With ωB97X-D3(BJ), we obtain for gaseous WO2(OtBu)2⁻ (doublet, anion of: bis(tert-butoxo)dioxotungsten) a Hirshfeld charge on W of 0.64 e, a Hirshfeld atomic charge of each terminal O bound to the W centre of -0.47 e, a Hirshfeld charge on each tert-butoxo ligand of -0.35 e, an unpaired spin population on tungsten from Hirshfeld analysis of 0.76, a Hirshfeld spin population on each terminal O atom bonded to the central W of 0.01 and a Hirshfeld spin population on each tert-butoxo ligand of 0.11.